β-AgGaO<sub>2</sub>, point defect Cd<sub>Ga</sub>, site fraction 1/8 / DFT-r2SCAN (remark: doubtful) / net spin moment of the cell 1 μB
(110)-oriented Pd<sub>2</sub>B surface [Pnnm], thickness t = 3.5 Å / r2SCAN+SOC / work function 4.5 eV
Zr<sub>2</sub>TiSnTe<sub>8</sub> [P2/m] / HSE06+D3(BJ) / density of states within about 0.4 eV of the Fermi level 0.300 states/eV per atom
AgBC<sub>4</sub>N<sub>4</sub> [P-43m], point defect Al<sub>C</sub>, site fraction 1/16 / TASK / net spin moment of the cell 0.996 μB / largest spin moment on one atom 0.662 μB
(11-20)-oriented NiCu<sub>3</sub>Al<sub>6</sub> surface [P3m1], thickness t = 4.1 Å / DFT-r2SCAN / density of states within about 0.2 eV of the Fermi level 0.345 states/eV per atom
Mg<sub>2</sub>Cd<sub>3</sub>Zn<sub>3</sub>S<sub>8</sub> [Pm], neutral point defect V<sub>Cd</sub> (site 2 of 3), relative to the pure elements, supercell of 32 atoms / DFT-PBEsol / formation energy 4.0 eV
Bi<sub>3</sub>SeS<sub>3</sub> [P2<sub>1</sub>/m], point defect Cl<sub>Se</sub>, site fraction 1/4 / DFT (LDA) (remark: doubtful) / density of states within about 0.4 eV of the Fermi level 0.257 states/eV per atom
Ag2HgGeSe2Te2 [C2] / DFT-r2SCAN / lattice constant a 13.66 Å / lattice constant b 6.157 Å / lattice constant c 6.138 Å